Computed values

[r2SCAN] rhombohedral CdSiF6 (#148): lowest optical-branch frequency at the BZ center (negative for an imaginary mode) = 122.8 1/cm, ⟨ε∞⟩ = 2.113, long-wavelength index of refraction (isotropic average) = 1.454, birefringence (ne − no) = 0.008
[HSE06] LaY2In (P4/mmm): computed VBM–CBM gap = 0.0 eV
[PBEsol] triclinic ZrTa4 (#2): cell volume per atom = 18 A^3/atom
[r2SCAN] orthorhombic NbW2 (#63), -1.2% biaxial strain in the (100) plane: distance from Nb to its farthest first-shell neighbor = 2.799 Å, ε⊥ (normal to the (100) plane) = 0.928 %
[vdW-DF-cx] Pt2AgB (P-3m1): D(E) averaged from about 0.2 eV below to about 0.2 eV above EF = 0.244 states/eV per atom, mean carrier speed at the Fermi energy = 6.936 10⁵ m/s
[RS-DDH] KAuF6 (R-3): computed VBM–CBM gap = 6.5 eV
[MS2] tetragonal HgNa2SiSe4 (#121): heat of formation = -0.7 eV atom⁻¹
[PET-OMat-S (machine-learned potential)] orthorhombic TiHf3C2N2 (#65): incompressibility = 243 GPa